Simulation summary

LiAgIn<sub>2</sub>Se<sub>4</sub> (space group I-4, #82), biaxially strained by +2% in the (100) plane by r²SCAN => volume 28 A^3/atom
Pd<sub>6</sub>Ge<sub>2</sub>Si (space group P-62m, #189) by PET-OMat-S (machine-learned potential) => bulk modulus B<sub>0</sub> 155 GPa
HfSn<sub>2</sub>S<sub>6</sub>, two-dimensional (2D) nanosheet, strained +4.8% along both in-plane axes by HSE06@PBE => VBM depth below vacuum 7.4 eV
WSSe, two-dimensional (2D) nanosheet by PBEsol (remark: doubtful) => average electron effective mass 0.62 mₑ
FeCoC (space group P2/m, #10), FM configuration by r²SCAN (remark: doubtful) => volume 9 A^3/atom
MgTaRh<sub>2</sub> (space group P4/mmm, #123) by PBEsol+SOC (remark: doubtful: it relaxed to a cell whose proportions differ from the given one's by over 8%) => volume 15 A^3/atom
B8 beryllium selenide, at a pressure of 4 GPa by HLE16 => calculated band gap 1.0 eV; vs measured: BeSe (F-43m) at ambient pressure: band gap 4.0 eV
tetragonal SrSnO3 (space group I4/mcm), -2.4% uniaxial strain along [110] by PBEsol => average electron effective mass 0.30 mₑ
Ba<sub>2</sub>CoZnO<sub>2</sub>S<sub>2</sub> (space group P3m1, #156), biaxially strained by +1.2% in the (0001) plane by PBEsol => net magnetization 0.4 μB/atom
CdPb<sub>2</sub>SnS<sub>4</sub> (space group C2/m, #12) by PBEsol (remark: without LO-TO splitting) => highest Γ-point phonon frequency 239 cm^-1
LaPb (space group Pm-3m, #221) by MACE-MPA-0 (machine-learned potential) => volume 33 A^3/atom
Sr<sub>2</sub>InBi<sub>5</sub> (space group I4/mmm, #139), initial space group Fmmm, No. 69 by PET-MAD-S 1.6 (machine-learned potential) => relative total energy (I4/mmm phase taken as zero) 0.00 meV atom⁻¹
Mg<sub>2</sub>AlSbN<sub>4</sub> (space group Pmn2<sub>1</sub>, #31) by HSE06 => calculated band gap 3.1 eV
Sc<sub>2</sub>Fe<sub>3</sub>CoSi<sub>4</sub> (space group Pma2, #28) by PBE => largest local magnetic moment (spin contribution) 1.530 Bohr magnetons
YSc2BN4 (space group Pmmm) by r²SCAN => volume 11 A^3/atom
Ba<sub>2</sub>MnIn<sub>2</sub>O<sub>6</sub> (space group R-3m, #166) by SevenNet-l3i5 (machine-learned potential) (remark: without LO-TO splitting) => highest Γ-point phonon frequency 633 cm^-1
Sc<sub>2</sub>GeSe (space group Pmmm, #47) by PBEsol => DOS within ~0.4 eV of E<sub>F</sub> 0.286 states/eV per atom, energy relative to the Pmmn ordering -2.353 meV atom⁻¹
Ti3Nb2V2N7 (space group R3m), +1.5% biaxial strain in the (0001) plane by r²SCAN (remark: doubtful) => elastic strain energy 6.045 meV atom⁻¹
ordered Ta<sub>0.25</sub>Nb<sub>0.75</sub>N (space group Cm, #8) by PBEsol => average electron effective mass 0.46 mₑ
NbCrMo<sub>2</sub>C<sub>2</sub>N<sub>2</sub> (space group P-3m1, #164) by PET-OMat-S (machine-learned potential) => volume 10 A^3/atom
ordered Ge<sub>0.875</sub>Si<sub>0.125</sub> (space group P-4m2, #115), biaxially strained by -0.8% in the (001) plane by LDA => calculated lowest direct band-gap energy E<sub>dir</sub> 0.248 eV
C<sub>14</sub>H<sub>8</sub>S<sub>6</sub> (space group P2<sub>1</sub>/c, #14), at a pressure of 1 GPa by DD-RSH-CAM => calculated band gap 2.3 eV
MoAu4Ni3 (space group I4/mmm), at 6 GPa by vdW-DF2 => calculated band gap 0.0 eV
Ti<sub>3</sub>Au<sub>2</sub>In (space group P4/mmm, #123), at a pressure of 4 GPa by HSE06 (remark: doubtful) => volume 17 A^3/atom